First-principles data

At the PBEsol (partly with r2SCAN force constants) + T-matrix and Boltzmann transport level, N-site Se in beta-silicon nitride (isotropic average, 1 × 10²⁰ cm⁻³ defects of charge -1 at the N(2c) site on the C3 axis, excluding scattering by free carriers) (remark: the same calculation in r2SCAN missed its lab check on dopants that give free carriers; the defect's scattering is probably a little low; may not be converged in the phonon mesh; this method makes the pure crystal's conductivity far too high; a defect's relative effect may be much too large) shows a reduction in lattice thermal conductivity at 300 K of 62 %.
According to HSE06 (partly with r2SCAN force constants) + T-matrix and Boltzmann transport, C-site Na in 4H-silicon carbide (4H, h-site C, charge +2, 1 unpaired electron, Na relaxed away from the site like an interstitial beside a vacancy, defect density 1e20 cm⁻³, without free-carrier scattering, averaged over crystal directions) (remark: the same calculation in r2SCAN missed its lab check on dopants that give free carriers; the defect's scattering is probably a little low; leaves out scattering by the defect's spin or reorientation; may not be converged in the phonon mesh; from a small supercell, whose images affect the defect strongly; rough, as a distortion around the defect is nearly unstable) has a reduction in lattice thermal conductivity at 300 K of 70 % and an additional thermal resistivity at 300 K of 5.0 m K/kW.
According to PBEsol (partly with r2SCAN force constants) + T-matrix and Boltzmann transport, Zn-site Cr in wurtzite zinc oxide (P6₃mc) (1 × 10^20 defects per cm^3, each with charge +2 and 2 unpaired electrons, no scattering by free carriers, mean over crystal directions) (remark: the same calculation in r2SCAN missed its lab check on dopants that give free carriers; the defect's scattering is probably a little low; leaves out scattering by the defect's spin or reorientation) has a reduction in lattice thermal conductivity at 300 K of 23 % and an additional thermal resistivity at 300 K of 6.6 m K/kW.
According to HSE06 (partly with r2SCAN force constants) + T-matrix and Boltzmann transport, Gd on Ga's site in beta-Ga2O3 (C2/m) (octahedral Ga site, neutral, 1e20 defects/cm³, averaged over directions) (remark: the same calculation in r2SCAN missed its lab check; probably a little high, from the phonon mesh) has a reduction in lattice thermal conductivity at 300 K of 25 % and an additional thermal resistivity at 300 K of 20 m K/kW.
At the HSE06 (partly with r2SCAN force constants) + T-matrix and Boltzmann transport level, Sb on Zn's site in ZnInGaO4 (R3m) (ordered model, charge +2, 1 unpaired electron, no free-carrier scattering, 1e20 defects/cm³, averaged over directions) (remark: the same calculation in r2SCAN missed its lab check on dopants that give free carriers; the defect's scattering is probably a little low; leaves out scattering by the defect's spin or reorientation; the real, disordered material conducts heat much less well; probably a little high, from the phonon mesh) shows a reduction in lattice thermal conductivity at 300 K of 49 % and an additional thermal resistivity at 300 K of 39 m K/kW.